Calculated properties

GaIn₃As₂Sb₂ in Pmm2
functional: HSE12
theoretical widest gap near the Fermi level: 0.374 eV
theoretical gap between filled and empty levels: 0.374 eV

TaRu in Cmmm, (110) surface, 9.0 Å film
functional: HSE06
work function: 4.56 eV

SnGe₁₁ in P1, Al atom occupying a Ge lattice site (site 9 of 11), 1 in 33
functional: PBEsol
density of states within about 0.4 eV of the Fermi level: 0.128 states/eV per atom

Ni₂CuPtFe in Pm
functional: EAM (force field)
volume: 11.9 Å³ per atom

Ir₂HfSc in P4/mmm, Ta atom occupying a Sc lattice site, 1 in 8
functional: r²SCAN
remark: doubtful
density of states within about 0.4 eV of the Fermi level: 0.605 states/eV per atom

In₂AgAu₈ in Immm, (0 0 1) slab, 11.8 Å film
functional: r²SCAN
mean distance to the nearest neighbour: 2.809 Å
distance between the film's outermost nuclei: 9.904 Å
shortest distance between two atoms: 2.781 Å

PdSr₃Ba in I4mm, (1 0 0) slab, 12.1 Å film
functional: r²SCAN
work function: 2.48 eV

Rh₄Ir₃Co₃La₂ in Imm2
functional: r²SCAN
density of states within about 0.4 eV of the Fermi level: 1.088 states/eV per atom
spin polarisation near the Fermi level: -27.85 %
largest spin moment on one atom: 1.905 μB

Zr3AlN in Cmcm, Ti substituting for Zr (14-fold site), 1 in 18
functional: r²SCAN
substitution energy: 0.40 eV

PtRu₂Sc₃ in P-3m1, Al atom occupying a Pt lattice site, 1 in 6
functional: HSE06
density of states within about 0.4 eV of the Fermi level: 0.322 states/eV per atom

Ta3Nb2TiC6 in P1, neutral Ti-on-Nb antisite (site 1 of 2), 24-atom cell, from the pure elements
functional: MACE-MPA-0 (machine-learned potential)
formation energy: -0.85 eV

PtNiTa₅Ti in Pmm2
functional: EAM (force field)
volume: 17.3 Å³ per atom

Sn₂In₆Mg in P-3m1, (11-20) slab, 5.2 Å film
functional: HSE06
remark: doubtful: it includes the strain energy of another functional's geometry
surface energy: 0.35 J/m²

PtS₂Cl₂ in C2/m, 2D form, 2 layers
functional: r2SCAN+D3(BJ)
ionization energy: 7.10 eV

In₂Ca₄O in I4₁/amd
functional: optB88-vdW
density of states within about 0.4 eV of the Fermi level: 0.321 states/eV per atom

TiV2Si6 in C222
functional: HSE06
theoretical band gap: 0.00 eV

NiHfGe in P6₃mc, (10-10) slab, 7.0 Å film
functional: BEEF-vdW
work function: 4.96 eV

Mg2CuAs2O8 in P-1, (001) surface, 6.2 Å film
functional: HISS
ionization energy: 9.77 eV

Zn₂MgF₆ in P-31m, (10-10) slab, 13.3 Å film
functional: r2SCAN+D4
ionization energy: 8.01 eV

AgCa₂ in I4/mmm
functional: PBEsol
elastic Debye temperature: 220.1 K

NbTaHf₂Ge₂ in Immm, (0 0 1) slab, 14.7 Å film
functional: N12
density of states within about 0.2 eV of the Fermi level: 0.607 states/eV per atom

NbTaN₂ in P3m1, Sn atom occupying a Nb lattice site (site 1 of 4), 8.33% Sn
functional: PBEsol
density of states within about 0.4 eV of the Fermi level: 0.227 states/eV per atom

In₃PdCa₃Ge₂ in P-62m
functional: PET-OMat-S (machine-learned potential)
elastic constant C44: 40.73 GPa
Poisson's ratio (Hill average): 0.251
longitudinal speed of sound in a polycrystal: 4.130 km/s
transverse speed of sound in a polycrystal: 2.381 km/s
elastic Debye temperature: 273.5 K

PdYMg in Pnma, (0 0 1) slab, 4.3 Å film
functional: r²SCAN
mean distance to the nearest neighbour: 2.688 Å
distance between the film's outermost nuclei: 2.592 Å
shortest distance between two atoms: 2.650 Å